{"compound": "the reaction AlH3* → AlH2* + H* on Al/Rh-terminated RhAl(110)", "method": "r2SCAN+rVV10//rev-vdW-DF2", "remark": "this method puts whole depositions too far uphill", "reaction energy at infinite separation of the adsorbed species [eV]": -0.10}
{"compound": "Ru(10-15)-mediated fragmentation of Al(CH3)* into Al* and CH3*", "method": "rev-vdW-DF2", "remark": "this method puts whole depositions too far uphill", "reaction energy at infinite separation of the adsorbed species [eV]": -0.36}
{"compound": "the reaction CCN* → C2* + N* on Si-terminated NbSi2(10-12)", "method": "r2SCAN+rVV10//rev-vdW-DF2", "remark": "not checked against measurements; the surface itself rearranges", "reaction energy at infinite separation of the adsorbed species [eV]": -0.12}
{"compound": "the reaction P2* → 2 P* on Si-terminated C54-TiSi2(111)", "method": "optB88-vdW//rev-vdW-DF2", "remark": "not checked against measurements", "reaction energy at infinite separation of the adsorbed species [eV]": -0.17}
{"compound": "model native oxide of Mo: a-MoO3, 4.1 OH nm⁻²", "system": "reaction HfCp(NMe2)3 → Hf(C5H5)(NMe2)2* + NMe2* (HfCp(NMe2)3 = (cyclopentadienyl)tris(dimethylamido)hafnium), 1.46 nm² cell", "method": "rev-vdW-DF2//r2SCAN+rVV10", "remark": "not checked against measurements; one patch of a glass that a learned potential made", "reaction energy from the separated reactants to the adsorbed products, with the surface annealed [eV]": -1.77}
{"compound": "H/O/TiN(111) with a full O layer on the next-layer N sites and an H:O ratio of 1:3, H sitting on O", "system": "reaction O-H* + HfCl4 → O-HfCl3* + HCl at a full inhibitor layer of trimethoxy(propyl)silane (bound by Si(nPr)(OMe)3 + H* → SiC5H13O2* + CH4O; 1.8 per nm²), 1.62 nm² cell", "method": "r2SCAN+rVV10", "remark": "not checked against measurements; other bonds change too; the separated products may be too high", "reaction energy between isolated reactants and isolated products [eV]": -0.65}
{"compound": "reaction CH2C* → CH2* + C* on Si-terminated hexagonal MoSi2(10-11)", "method": "optB88-vdW//rev-vdW-DF2", "remark": "not checked against measurements", "reaction energy at infinite separation of the adsorbed species [eV]": 0.08}
{"compound": "dissociation of adsorbed CH2CHCH(CH2)O into adsorbed CH2CH(O)CHCH and H on Mo(110)", "method": "r2SCAN+rVV10//rev-vdW-DF2", "remark": "not checked against measurements", "reaction energy at infinite separation of the adsorbed species [eV]": -0.66}